Computed values

According to PET-OMAD-S (machine-learned potential), BiCaMg (No. 139) has an average volume per atom of 27.6 Å³ per atom.

At the GFN1-xTB (tight binding) level, CSi7 (No. 25) (under uniaxial strain of -2.4% in the [100] direction) shows an energy relative to the unstrained structure of 5.157 meV/atom and a uniaxial tensile stress (negative in compression) of -3.577 GPa.

At the r2SCAN level, ZrTi2Pt3Si3 (P3m1) shows an average volume per atom of 17.6 Å³ per atom.

According to M06-2X, BeHgS2 (No. 8) (under biaxial strain of -0.75% in the (001) plane) has a calculated lowest direct band-gap energy E_dir of 4.626 eV.

At the optPBE-vdW level, AlPd8 (No. 139) shows a formation energy per atom of -0.30 eV atom⁻¹.

At the PBEsol level, RuV3 (No. 71) (remark: without LO-TO splitting) shows an ω_max(Γ) of 312 cm-1.

At the HSE06 level, Zn2Ga2O5 (R3m) shows an average volume per atom of 10.9 Å³ per atom.

At the optPBE-vdW level, S3Sn2Te (No. 6) shows an average volume per atom of 27.2 Å³ per atom.

At the r2SCAN level, δ-AuSn (under uniaxial strain of +2% in the [1-100] direction) (remark: doubtful: the k-mesh, or the interpolation on it, may be too coarse; without LO-TO splitting) shows an ω_max(Γ) of 158 cm-1.

At the HSE06 level, Ba2Cl6Sr (No. 189) (+3% [1-100]/[0001] shear strain) shows a calculated VBM–CBM gap of 5.59 eV.

At the HSE12s level, AlFe2Si (No. 225) shows an average volume per atom of 10.4 Å³ per atom.

At the r2SCAN level, Ca2Y2AgAuSe2Te4 (Amm2) (on the lattice of Sr2Y2AgAuSe2Te4) (remark: without LO-TO splitting) shows an ω_max(Γ) of 170 cm-1.

According to MACE-MPA-0 (machine-learned potential), Ti2Ta (Cmcm) has a formation energy per atom of 0.07 eV atom⁻¹.

At the r2SCAN level, Mg2SeTe (R-3m) (+1% uniaxial strain along [1-100], other dimensions held) shows a mean nearest-neighbour distance of 2.829 Å, a shortest center-to-vertex distance in the Se coordination polyhedron of 2.797 Å and a largest Se–ligand distance in the first coordination shell of 2.817 Å.

At the r2SCAN level, Hg2SnTe5Zn2 (No. 160) shows an electron effective mass m* of 0.08 mₑ.

According to PBEsol, Al2As7B3Ga2 (No. 119) has a bulk modulus B_0 of 92 GPa.